Simulation summary

1. amorphous InGaZnO4 of low density (5.53 g/cm³), O atom (of those within 4 Å) whose 1s level changes most at an O vacancy (charge 0): HSE06 ΔSCF on r²SCAN geometries (remark: not checked against measurements; a learned potential made the glass; some sites may ionize in a larger cell; some sites include a lasting rearrangement of the glass) average O 1s BE shift for the 4 sites with 1 In and 2 Ga nearest neighbors (vs. the O mean in the defect-free film) 0.23 eV, avg. ΔBE(O 1s) (7 sites bonded to 1 In + 1 Ga + 1 Zn, vs. mean O BE of the defect-free film) -0.19 eV
2. gaseous YFCl2⁻, doublet, anion of: dichlorofluoroyttrium: ωB97X-D3(BJ) harmonic normal-mode frequency no. 1 of 6 counted from the lowest 70 cm^-1, harmonic normal-mode frequency no. 2 of 6 counted from the lowest 94 cm^-1, harmonic normal-mode frequency no. 3 of 6 counted from the lowest 112 cm^-1, harmonic normal-mode frequency no. 4 of 6 counted from the lowest 302 cm^-1, harmonic normal-mode frequency no. 5 of 6 counted from the lowest 322 cm^-1, harmonic normal-mode frequency no. 6 of 6 counted from the lowest 534 cm^-1
3. Cs adatom on free-standing graphene with a divacancy having 4 edge C atoms substituted by N: RPBE on r²SCAN+rVV10 geometries (remark: not checked against measurements) through-sheet diffusion barrier from where the atom lands 7.72 eV
4. pristine ruthenium (0001) substrate, surface Ru atom (bonded to 9 Ru, and to S of the adsorbate; level with the adsorbate-free surface's top heavy atom) beside reacted PhSH (split into C6H5S (on Ru) and H (on Ru)), coverage 0.99 per nm²: r²SCAN on r²SCAN+rVV10 geometries (remark: other products may be lower) atoms-in-molecules (AIM) charge on Ru in the ground state 0.04 e, Bader charge on Ru in the core-hole state, including the charge of the hole -0.25 e
5. aqueous cleavage of the Si-Cl bond of Si(OSiH3)3-Cl (a cluster model of SiO2 with leftover Cl) by water, 3 further explicit waters, in pure water, direct path with no adduct: r²SCAN-D4/SMD//B3LYP-D4 (remark: this method missed its lab check) G(reactant complex) − G(separated reactants) at 25 °C 25.1 kJ mol⁻¹, free energy of activation for Si–O bond formation with Si–Cl bond cleavage and 2 hydrogen transfers at 25 °C, measured from the isolated reactants 48.0 kJ mol⁻¹, Gibbs free energy of the product complex relative to the separated reactants at 25 °C -22.7 kJ mol⁻¹
6. single Ru adatom on the Mo_0.75Ni_0.25 top layer of Mo(110): r²SCAN+rVV10 (remark: this method missed its lab check on metal adatoms; the program warned about an electronic state; the added element's arrangement is assumed) adsorption energy relative to the free atom (negative = bound) -6.164 eV
7. gaseous AsHI⁺, singlet, cation of: hydridoiodoarsenic: ωB97X-D3(BJ) As–H separation 1.523 Å, As–I separation 2.374 Å, H-As-I bond angle 95 degrees
8. pristine iridium (111) substrate, N atom (in C9H17N2Zr; bonded to 2 C and Zr, and to Ir of the surface; one of 2 alike) of reacted ZrCp(NMe2)3 (split into C9H17N2Zr (on Ir) and C2H6N (on Ir)), coverage 0.98 per nm²: PBEsol ΔSCF on r²SCAN+rVV10 geometries (remark: its lab check passed, but had no case like this; other products may be lower) N 1s binding energy (referenced to the Fermi level, calibrated to one measured line) 398.82 eV
9. germanium (Ge), defect pair of a substitutional nitrogen atom and a substitutional tin atom, at the measured lattice, charge -1, atom: Sn with 1 N at 2.14 Å and 3 Ge at 2.66 Å, part of the defect: HSE06 ΔSCF on r²SCAN geometries (remark: such values missed their lab check, which had only other elements; one k-point can split like atoms by about 0.3 eV) Sn 3d XPS chemical shift vs. Sn on the Ge site (q = 0) 0.18 eV
10. rutile-type TiO2 with 2 substitutional La on the Ti sublattice and 2 interstitial H per 8-formula-unit cell, lowest arrangement found, stress-free, space group P1, the ideal rutile cell's axes a ≤ b: PBEsol (remark: not checked against measurements; the rutile cell is probably only metastable; the rutile cell is partly reconstructed; functionals disagree on whether it's polar; undoped rutile TiO2 comes out much too soft; includes local shifts around the defects) avg. Ti polar shift ∥ a 0.032 Å, mean Ti polar displacement along the b axis 0.034 Å, mean polar off-centring of titanium along the c axis 0.082 Å
11. HCl adsorbed on bare Pd(111), coverage 0.95 per nm², reacted: split into Cl (on Pd) and H (on Pd), 1 Cl-H bond opened: r²SCAN+rVV10 d_min(Cl_ads-Pd_surf) 2.39 Å, d_min(H_ads-Pd_surf) 1.75 Å
12. gaseous Au(N2), name: (dinitrogen)gold: binary-encounter-Bethe (BEB) theory on Hartree-Fock orbitals with an ωB97M-V threshold (remark: not checked against measurements; Hartree-Fock's electronic state may differ from DFT's) k_iz (Maxwellian, T_e = 2 eV) 2.9e-16 m³/s, k_iz (Maxwellian, T_e = 3 eV) 2.1e-15 m³/s, k_iz (Maxwellian, T_e = 5 eV) 1.2e-14 m³/s, k_iz (Maxwellian, T_e = 10 eV) 6.1e-14 m³/s
13. polar orthorhombic (Pca2_1) HfO2, Gd on 12.5% of cation sites, Ti on 6.25% of cation sites, compensating O vacancies on 3.12% of O sites, stress-free, one quasi-random Hf26Gd4Ti2O62 cell: r²SCAN (remark: not checked against measurements; the polar phase is strongly distorted) lattice constant a 5.229 Å, b-axis length 5.092 Å, unit-cell edge c 5.103 Å
14. the gas-phase dissociative ionization e⁻ + YCl3(AsH3) → YCl3⁺ + AsH3 + 2 e⁻: B2GP-PLYP-D3(BJ)//ωB97X-D3(BJ) (remark: not checked against measurements) thermodynamic threshold energy at 0 K 11.48 eV
15. the aqueous conversion of [FeCl(OH)(H2O)4]⁺ (octahedral, sextet) to [FeCl(OH)(H2O)3]⁺ (trigonal bipyramidal, sextet), balanced by liquid water: PBE0-D3(BJ)/SMD//B3LYP-D4 with no outer waters (remark: not checked against measurements) standard Gibbs energy change at 25 °C 8.5 kJ mol⁻¹
16. an isolated pair of neutral O and Zr atoms, lowest electronic state found, classical scattering by the repulsive part of the potential, by centre-of-mass energy: scalar-relativistic ωB97M-V (remark: not checked against measurements) momentum-transport cross section for collisions at 100 eV 2.54 Å², momentum-transport cross section for collisions at 300 eV 1.59 Å², momentum-transport cross section for collisions at 1000 eV 0.787 Å², momentum-transport cross section for collisions at 3000 eV 0.351 Å²
17. gas-phase ion-pair formation e⁻ + α-terpinene → C7H9⁻ (SMILES CC1=CC=[C]CC1) + iPr⁺ + e⁻, parent molecule: 1-isopropyl-4-methyl-1,3-cyclohexadiene: B2GP-PLYP-D3(BJ)//ωB97X-D3(BJ) (remark: not checked against measurements) thermodynamic threshold energy at 0 K 10.66 eV
18. intact H2 molecule in the interstitial space of amorphous In–Ga–Zn oxide (In/Ga/Zn = 2/1/3): DD-PBE0 (remark: a learned potential made the glass; not checked against measurements) standard deviation over void-adjacent sites of the lowest single-step barrier for H2 dissociation into a metal-bound H and a hydroxyl in charge state 0 0.17 eV, standard deviation of the lowest single-hop H2 migration barrier over void-adjacent sites in charge state 0 0.37 eV
19. gaseous Si(SH)4, name: tetrakis(sulfanyl)silane: B2GP-PLYP-D3(BJ)//ωB97X-D3(BJ) (remark: not checked against measurements) vertical IE 9.62 eV, IE_ad 8.99 eV, adiabatic electron affinity E_ea 0.27 eV, anion VDE 1.93 eV
20. isolated neutral V–Ge atom pair, lowest electronic state found, spin-unrestricted: scalar-relativistic r²SCAN expectation value of S² at a separation of 0.25 Å 0.75, expectation value of S² at a separation of 0.3 Å 0.76, expectation value of S² at a separation of 0.35 Å 0.76, expectation value of S² at a separation of 0.4 Å 0.75, expectation value of S² at a separation of 0.45 Å 0.75, expectation value of S² at a separation of 0.5 Å 0.76
21. clean RuAl(110), surface Ru atom (bonded to H, 6 Al and 4 Ru, and to Si of the adsorbate; 0.1 Å above the adsorbate-free surface's top heavy atom) beside reacted SiH2I2 (split into SiH (on Ru), H (on Ru), I (on Ru) and I (on Al and Ru)), coverage 1.00 per nm²: RPBE ΔSCF on r²SCAN+rVV10 geometries (remark: its lab check passed, but had no case like this; other products may be lower) binding energy offset of the ruthenium 3d5/2 photoemission peak from the substrate's own peak 0.37 eV
22. hydroxylated m-HfO2(001) (7.6 bridging OH nm⁻²), reaction O-H* + Ti(OiPr)4 → O-Ti(OiPr)3* + iPrOH (first ligand exchange), 1.06 nm² cell: r²SCAN+rVV10 Ti–O distance for the bond formed in the reaction, in the product 1.88 Å
23. amorphous In-Ga-Zn-O (In:Ga:Zn = 2:1:1), In atom (bonded to 5 O at 2.04 to 2.18 Å), defect-free, quenched sample 6: r²SCAN with semicore states (remark: such values missed their lab check, which had only other elements; a learned potential made the glass) indium-115 quadrupolar coupling C_Q 272 MHz
24. acetylacetone (enol) adsorbed on TiN(111), with a full layer of O in the places of the next N, and H on one O in three, coverage 1.08 per nm², intact: rev-vdW-DF2 (remark: not checked against measurements; an idealized termination) adsorption energy E_ads (negative = exothermic) -0.96 eV